Crystal & Case & Theory & Remark & Theoretical band gap [eV] \\
\hline
spinel Sc$_{2}$MnSe$_{4}$ & uniaxial strain ∥ [001]: -1.5% & DFT (PBEsol) & doubtful: the gap is so narrow that the bands may be crossed or inverted & 0.10 \\